Simulation summary

| Crystal | Space group | Case | Functional | Remark | Result |
|---|---|---|---|---|---|
| Co3Cu5 | P4/mmm | - | DFT (r2SCAN) | - | energy of formation 0.12 eV/atom |
| Sr$_{3}$Ta$_{2}$TiO$_{9}$ | P$\bar{3}$m1 | - | DFT (PBEsol) | - | energy of formation -3.11 eV/atom |
| LaFCl$_{2}$ | R3m | at 4 GPa | HSE06+D3 | doubtful: two programs disagree under rev-vdW-DF2 | mean electron mass 0.91 m_e |
| 2H-MoTe2 | P63/mmc | - | SCAN | - | mean electron mass 0.50 m_e |
| Ag2ZrCl6 | R-3 | - | PET-MAD-S 1.6+D3(BJ) (machine-learned potential) | - | lowest optical phonon at the zone centre (negative if imaginary) 38.51 cm⁻¹ |
| GeSiC | I4$_{1}$md | - | DFT (LDA) | - | energy of formation 0.42 eV/atom |
| LaCr2AlO6 | R3 | - | MACE-MPA-0+D3(BJ) (machine-learned potential) | not the ground state | volume 11.0 Å³/atom |
| TaSiC2 | P3m1 | +1.6% biaxial strain in the (0001) plane | PET-MAD-S 1.6 (machine-learned potential) | - | volume 12.5 Å³/atom |
| USiS | P4/nmm | - | MACE-MPA-0 (machine-learned potential) | - | elastic constant C44 63.57 GPa; Poisson's ratio (Hill average) 0.172; longitudinal speed of sound in a polycrystal 4.348 km/s; transverse speed of sound in a polycrystal 2.735 km/s; elastic Debye temperature 337.9 K |
| V$_{3}$PdCu | I4mm | +3% biaxial strain in the (001) plane | DFT (LDA) | - | density of states within about 0.2 eV of the Fermi level 0.911 states/eV per atom |
| ScAl$_{3}$S$_{4}$F$_{4}$ | P3m1 | - | rVV10 | - | energy of formation -2.25 eV/atom |
| CrFe$_{2}$Te$_{4}$ | Cm | on the lattice of CrV2Te4 | PBEsol+DMFT | - | largest lasting moment of a d shell in the paramagnet 3.290 μB; largest instantaneous moment of a d shell 3.542 μB |
| Ba$_{2}$AlNbO$_{6}$ | Fm$\bar{3}$m | - | vdW-DF2 | - | bulk modulus 148 GPa |
| In$_{2}$ZrSe$_{3}$ | P2$_{1}$/m | +1.2% biaxial strain in the (010) plane | rev-vdW-DF2 | - | energy relative to the unstrained cell 1.301 meV/atom; mean in-plane stress, positive in tension 0.659 GPa |
| MoO$_{3}$ | P6$_{3}$ | - | DFT (r2SCAN) | doubtful | hole mass (harmonic mean over directions) 7.328 m_e |
| B$_{4}$N$_{3}$Sb | Amm2 | - | GFN1-xTB (tight binding) | - | computed band gap 0.00 eV |